BaTeBr6 [R-3]; rev-vdW-DF2; formation energy: -1.04 eV/atom
Fe2LaO6Sr [#150]; r²SCAN+U; largest atomic moment: 3.88 μB; magnetisation: 0.56 T; size of the spin polarisation at Fermi level: 100 %; lead of parallel spins over the best other order: -36 meV per magnetic atom
CoFeF6 [P21/c]; PBE+U; magnetic moment: 0.00 μB/atom
AlCuTb [#74]; r2SCAN (remark: 4f moments left out); magnetic moment: 0.00 μB/atom [experiment: AlCuTb (Fe2P type, P-62m): saturation moment per atom 2.47 μB (printed per rare-earth atom)]
Bi3F2HO4 [#1], non-spin-polarized; r2SCAN; formation energy: -1.59 eV/atom
C15 Pd2Sr; r2SCAN; shear modulus: 35 GPa; Young's modulus: 93 GPa
CdFeO3 [#146]; r2SCAN; formation energy: -1.35 eV/atom
Cd3LaP3 [#194]; r2SCAN; magnetic moment: 0.00 μB/atom
Al3Lu2Ti [#166]; r2SCAN; volume: 19.9 Å³/atom
Gd2PbPt2 [#127]; r2SCAN; bulk modulus: 100 GPa
BaN4P2 [#189]; r2SCAN; shear modulus: 65 GPa; Young's modulus: 166 GPa
CoF6KRb2 [#83]; r²SCAN+U; density: 3.79 g/cm³; energy above competing phases: -22 meV/atom
Cu2MoSe4 [P-42c]; r²SCAN+rVV10; volume: 23.7 Å³/atom
C6Cl8N2S2 [#2]; PBE+D3; density: 1.91 g/cm³
copper(II) dichromate [#4]; r²SCAN+U; formation energy: -1.42 eV/atom
BaCdOS [#186]; r2SCAN; density: 5.17 g/cm³; energy above competing phases: -45 meV/atom; cohesive energy: 4.12 eV/atom
cesium hexabromopalladate [#139]; r²SCAN+rVV10; density: 4.86 g/cm³; energy above competing phases: 64 meV/atom; cohesive energy: 2.78 eV/atom
cerium monosilicide [#62]; r2SCAN; formation energy: -0.74 eV/atom
C3Cl6 [Cm]; HSE06; calculated least direct gap: 5.38 eV
thallium aluminum molybdate [#164]; r2SCAN; density: 4.63 g/cm³; energy above competing phases: -13 meV/atom; cohesive energy: 5.56 eV/atom
NaBF4 [I41/a]; r²SCAN0; magnetic moment: 0.00 μB/atom
CaH4Y2 [#166]; r2SCAN; volume: 15.7 Å³/atom
F6Hg2Pt [#148]; HSE06; calculated band gap: 3.88 eV
RbAuF4 [I4/mcm]; HSE06; calculated band gap: 4.69 eV